Simulation summary

Formula, Case, Functional, Remark, Transition level above valence band of orthorhombic HfO2 (+1/0) [eV]
hydrogen at an interstitial site near the junction of orthorhombic-phase HfO2(100) and amorphous SiO2, "depth of 6.4 Å in amorphous SiO2 from interface 1, 1 O neighbor(s) in charge state +1, 1 Si neighbor(s) in charge state -1", HISS, "one site in one model; a metastable level in HSE06; the H stays a proton, with its electrons on the stack's own atoms; the same calculation in HSE06 missed its lab check", 5.46